Formula & System & Method & Remark & Result \\
\hline
the reaction MoH(Cp)* → MoH* + (Cp)* on Mo(110) & - & optB88-vdW//rev-vdW-DF2 & the same calculation in rev-vdW-DF2 missed its lab check & reaction barrier measured from the adsorbed reactant 0.37 eV \\
the reaction CH3CH2OH* → CH3CH2O* + H* on Ru(0001) precovered with 1.3 PhEt per nm² & 1.59 nm² cell, PhEt: ethylbenzene & optB88-vdW//rev-vdW-DF2 & the same calculation in rev-vdW-DF2 missed its lab check on clean surfaces' barriers & reaction barrier measured from the adsorbed reactant 0.74 eV; transition-state energy relative to the separately adsorbed products 1.36 eV \\